{"compound": "tiemannite (HgSe)", "system": "under +1.5% shear between [001] and [110]", "method": "WC", "elastic strain energy [meV atom⁻¹]": 0.380, "shear component of the stress tensor [GPa]": 0.292}
{"compound": "K2SeF2Cl4", "space_group": "I4/mmm", "method": "GGA-PBEsol", "effective mass of electrons [m0]": 0.73}
{"compound": "CoNi4", "space_group": "Immm", "system": "using the RuNi4 cell parameters", "method": "vdW-DF2", "average DOS within approximately ±0.2 eV of the Fermi level [states/eV per atom]": 1.598, "spin polarisation near the Fermi level [%]": -78.24, "highest spin moment of any atom [μ_B]": 1.782}
{"compound": "FeSi5", "space_group": "I4/mcm", "system": "ε_biax = -2% in the (001) plane", "method": "r²SCAN", "cell parameter a [angstrom]": 5.699, "lattice parameter c [angstrom]": 9.247, "ρ [g/cm3]": 4.341, "mean nearest-neighbour distance [angstrom]": 2.343, "minimum first-shell distance around Si [angstrom]": 2.312, "d_max from Si to its first coordination shell [angstrom]": 2.681}
{"compound": "AuCuFe2O4", "space_group": "P-6m2", "method": "SCAN+rVV10", "average DOS within approximately ±0.2 eV of the Fermi level [states/eV per atom]": 0.366, "spin polarisation near the Fermi level [%]": -61.75, "highest spin moment of any atom [μ_B]": 4.093}
{"compound": "C16H10ZnN4S4", "space_group": "C2", "method": "r2SCAN+D3(BJ)", "atomic volume [Å³ per atom]": 12.0}
{"compound": "Sr3Al2O6", "space_group": "I4/mmm", "system": "-1.2% biaxial strain in the (100) plane", "method": "r²SCAN", "lattice parameter c [angstrom]": 19.98, "ρ [g/cm3]": 4.880, "mean nearest-neighbour distance [angstrom]": 2.026, "minimum first-shell distance around Al [angstrom]": 1.788, "d_max from Al to its first coordination shell [angstrom]": 1.927, "ε_zz (z normal to the (100) plane) [%]": 1.196}
{"compound": "WRu3CoSi5", "space_group": "P4mm", "system": "(001) plane strained biaxially by +2.4%, remaining dimensions unchanged", "method": "r²SCAN", "average DOS within approximately ±0.2 eV of the Fermi level [states/eV per atom]": 0.463, "elastic strain energy [meV atom⁻¹]": 24.11, "average in-plane stress (σ_xx + σ_yy)/2 (tensile > 0) [GPa]": 12.61}
{"compound": "SrPb2Se3", "space_group": "Immm", "method": "LDA (VWN)", "effective mass of electrons [m0]": 0.20}
{"compound": "Fe4CoPd3", "space_group": "P4/mmm", "method": "MS1", "magnetic moment per atom [Bohr magnetons per atom]": 1.90}
{"compound": "zircon-type ScVO4", "space_group": "I41/amd", "system": "-1.2% uniaxial strain along [001]", "method": "r2SCANh", "onset energy of strong light absorption (abs. coeff. 10/μm) [eV]": 4.818, "reflectance at 589 nm [%]": 14.54, "n at 589 nm": 2.232, "extinction coefficient at 589 nm": 0.000, "n at 193 nm": 2.561, "extinction coefficient at 193 nm": 0.964}
{"compound": "Ba2SrSn2O7", "space_group": "I4/mmm", "system": "5 GPa", "method": "HSE06", "remark": "doubtful", "harmonic average of the effective mass of holes over crystal directions [m0]": 2.386}
{"compound": "Mg2Mn2S3Se", "space_group": "Cm", "system": "+1% uniaxial strain along [001]", "method": "PBEsol+DMFT", "largest screened d-shell local moment in the paramagnetic phase [μ_B]": 4.802, "max. instantaneous d moment [μ_B]": 4.823}
{"compound": "WS3", "space_group": "Pbcn", "method": "rev-vdW-DF2", "cell parameter a [angstrom]": 8.261, "lattice parameter b [angstrom]": 11.34, "lattice parameter c [angstrom]": 8.261, "ρ [g/cm3]": 4.806, "mean nearest-neighbour distance [angstrom]": 2.221, "minimum first-shell distance around S [angstrom]": 2.124}
{"compound": "TiAu8", "space_group": "I4/mmm", "method": "GGA-PBEsol", "ΔH_f [eV per atom]": -0.12}
{"compound": "TaNbW2", "space_group": "Fm-3m", "method": "GGA-PBEsol", "remark": "without LO-TO splitting", "top zone-centre optical mode [1/cm]": 236}
{"compound": "Ta7Pd6", "space_group": "R-3m", "method": "optB88-vdW", "remark": "doubtful: it includes the strain energy of another functional's geometry", "ΔH_f [eV per atom]": -0.16}
{"compound": "Hg3Be2Se4Te", "space_group": "Imm2", "method": "HSE06", "ρ [g/cm3]": 7.161, "mean nearest-neighbour distance [angstrom]": 2.409, "cell parameter a [angstrom]": 4.084, "lattice parameter b [angstrom]": 21.12, "lattice parameter c [angstrom]": 5.716, "average Hg-site bond length (4 nearest neighbors) [angstrom]": 2.700}
{"compound": "CsTiSe2", "space_group": "C2/c", "system": "-2% biaxial strain in the (100) plane", "method": "r²SCAN", "highest spin moment of any atom [μ_B]": 0.877, "elastic strain energy [meV atom⁻¹]": 3.721, "average in-plane stress (σ_xx + σ_yy)/2 (tensile > 0) [GPa]": -0.761}
{"compound": "VMo3", "space_group": "Fm-3m", "method": "GGA-PBEsol", "ΔH_f [eV per atom]": -0.10}
{"compound": "HgN4H8Cl2", "space_group": "C2/m", "method": "HSE06", "ρ [g/cm3]": 3.405, "mean nearest-neighbour distance [angstrom]": 1.297, "cell parameter a [angstrom]": 9.424, "lattice parameter b [angstrom]": 8.242, "lattice parameter c [angstrom]": 4.403, "∠(a, c) of the conventional cell [°]": 106.8}
{"compound": "NbW2Mo3Co7", "space_group": "R3m", "system": "ε_biax = -1.2% in the (0001) plane", "method": "PET-OMat-S (machine-learned potential)", "atomic volume [Å³ per atom]": 12.7}
{"compound": "Nb6C5As", "space_group": "P-31m", "method": "MS2", "average DOS within approximately ±0.4 eV of the Fermi level [states/eV per atom]": 0.467}
{"compound": "TaS", "space_group": "P6_3/mmc", "method": "r²SCAN", "average DOS within approximately ±0.2 eV of the Fermi level [states/eV per atom]": 0.582, "mean magnitude of the group velocity on the Fermi surface [10⁵ m/s]": 6.475, "Voigt–Reuss–Hill shear modulus [GPa]": 103.7, "Young's modulus (Voigt–Reuss–Hill average) [GPa]": 266.9, "elastic stiffness c11 [GPa]": 291.8, "elastic stiffness c12 [GPa]": 161.3}